Within PET-MAD-S 1.6 (machine-learned potential), wurtzite MgTe in P63mc (-3% uniaxial strain along [11-20]) (remark: without LO-TO splitting) is found to have a highest-frequency Γ mode without LO–TO splitting of 283 cm-1. GaAl2As3 (gallium aluminum arsenide) in I-4m2, tetragonal (under 1 GPa pressure) was studied in r2SCAN (remark: without LO-TO splitting), where its highest-frequency Γ mode without LO–TO splitting equals 399 cm-1. intermetallic MnPd2Pb in Fm-3m, cubic was studied in AM05 (remark: without LO-TO splitting), where its highest-frequency Γ mode without LO–TO splitting equals 166 cm-1. AgSrSCl in P4/nmm, tetragonal (uniaxial strain ∥ [001]: +2.4%, transverse dimensions constant) was studied in r2SCAN+D3(BJ)-ATM (remark: without LO-TO splitting), where its highest-frequency Γ mode without LO–TO splitting equals 275 cm-1. Within PBEsol, TaWGe2Si2 in Amm2, orthorhombic (remark: without LO-TO splitting) is found to have a highest-frequency Γ mode without LO–TO splitting of 355 cm-1. Within GFN1-xTB (tight binding), In5P3As2 in C2, monoclinic (remark: without LO-TO splitting) is found to have a highest-frequency Γ mode without LO–TO splitting of 342 cm-1. Within r2SCAN, Rb4SSe in P4/mmm, tetragonal ((001) in-plane biaxial strain of +1%, no out-of-plane cell relaxation) (remark: without LO-TO splitting) is found to have a highest-frequency Γ mode without LO–TO splitting of 153 cm-1. Within PET-MAD-S 1.6 (machine-learned potential), intermetallic WRu2Cu in Pmmm, orthorhombic (remark: without LO-TO splitting) is found to have a highest-frequency Γ mode without LO–TO splitting of 231 cm-1. SrCu2SiSe2Te2 in C2 was studied in PBEsol (remark: without LO-TO splitting), where its highest-frequency Γ mode without LO–TO splitting equals 386 cm-1. Ag3BiTe4 in I-42m was studied in PET-OMAD-S (machine-learned potential) (remark: without LO-TO splitting), where its highest-frequency Γ mode without LO–TO splitting equals 153 cm-1. Within PBEsol, intermetallic Ru3Zn in P4/mmm, tetragonal (remark: without LO-TO splitting) is found to have a highest-frequency Γ mode without LO–TO splitting of 242 cm-1. Within PET-OMAD-S+D3(BJ) (machine-learned potential), tetragonal CHN (under 1.5 GPa pressure) (remark: without LO-TO splitting) is found to have a highest-frequency Γ mode without LO–TO splitting of 3013 cm-1. Within PBEsol, CsCdBiCl6 in P312 (remark: without LO-TO splitting) is found to have a highest-frequency Γ mode without LO–TO splitting of 246 cm-1. Ca2CuO4 (calcium copper oxide) in I4/mmm, tetragonal was studied in HSE06 (remark: without LO-TO splitting), where its highest-frequency Γ mode without LO–TO splitting equals 654 cm-1. intermetallic Ta2MoIr in P4/mmm, tetragonal (constrained to the Ta2MoCo lattice) was studied in PET-OMat-S (machine-learned potential) (remark: without LO-TO splitting), where its highest-frequency Γ mode without LO–TO splitting equals 255 cm-1. Within r2SCAN, CdCu2SiSeTe3 in Cm, monoclinic (uniaxial [100] strain of -1%) (remark: without LO-TO splitting) is found to have a highest-frequency Γ mode without LO–TO splitting of 369 cm-1. Within PBEsol, Cu2CdSiS4 in I-42m (remark: without LO-TO splitting) is found to have a highest-frequency Γ mode without LO–TO splitting of 501 cm-1. Within HSE06, FeGeN2 in P63/mmc (remark: without LO-TO splitting) is found to have a highest-frequency Γ mode without LO–TO splitting of 782 cm-1. Within r2SCAN, Pb2ZnSn3Se6 (lead zinc tin selenide) in C2/m, monoclinic (remark: without LO-TO splitting) is found to have a highest-frequency Γ mode without LO–TO splitting of 257 cm-1. Within HSE03, intermetallic NbCo2Cu in Fm-3m, cubic (remark: doubtful: a missing or small moment may come from starting with too little spin, or none; without LO-TO splitting) is found to have a highest-frequency Γ mode without LO–TO splitting of 253 cm-1. Within PET-OMat-S (machine-learned potential), BaCaCuAl in R3m (remark: without LO-TO splitting) is found to have a highest-frequency Γ mode without LO–TO splitting of 242 cm-1. Within r2SCAN, NaScAg2Cl6 (sodium scandium silver chloride) in R3, rhombohedral (+0.75% equibiaxial strain in (0001)) (remark: without LO-TO splitting) is found to have a highest-frequency Γ mode without LO–TO splitting of 282 cm-1. AlAsO4 in P3121 (+0.75% biaxial strain in the (0001) plane) was studied in HSE06 (remark: without LO-TO splitting), where its highest-frequency Γ mode without LO–TO splitting equals 1048 cm-1. ZnHgTe2 in P3m1 (+3% biaxial strain in the (11-20) plane) was studied in r2SCAN (remark: without LO-TO splitting), where its highest-frequency Γ mode without LO–TO splitting equals 169 cm-1.